First-principles data

Calculations on rhombohedral Nb₂NCl₂ (R3̄m) with r²SCAN yield a current spin polarization (I_maj − I_min)/(I_maj + I_min) of 0.0 %, a minimum plasma frequency over all directions of 0.74 eV, a highest Drude plasma frequency along any direction of 4.16 eV, a ρ × λ of 14.7 10⁻¹⁶ Ω m², a best-axis resistivity scaling figure of merit ρ0 × λ of 10.0 10⁻¹⁶ Ω m² and a ρλ along the worst axis of 268.8 10⁻¹⁶ Ω m².